Within DFT-HSE06, Na7Ti12O28 [Pm] is found to have a calculated band-gap energy of 2.73 eV.
Within r2SCAN+rVV10, Ge3 Na2 Th3 [No. 193] is found to have a mass per unit volume of 7.67 g/cm^3, an energy relative to competing phases of 173 meV/atom, a cohesion energy of 4.69 eV atom⁻¹ and a density of states at the Fermi level of 0.26 per eV per atom.
Within DFT-r2SCAN, a (21-30)-oriented surface of In1 Zn1 Zr1 [No. 194] is found to have a surface energy per unit area of 1.41 J/m2.
Within DFT-HSE06, Bi12 O28 Re1 Rh1 Ta2 [No. 1] is found to have an E_f of -1.45 eV atom⁻¹.